{"compound": "W2Fe5SiB2", "space_group": "P4/mbm", "method": "r2SCAN", "W 5d partial density of states at the Fermi level per eV per W atom": 0.78, "Fe 3d partial density of states at the Fermi level per eV per Fe atom": 0.77, "Si 3p partial density of states at the Fermi level per eV per Si atom": 0.059, "B 2p partial density of states at the Fermi level per eV per B atom": 0.070}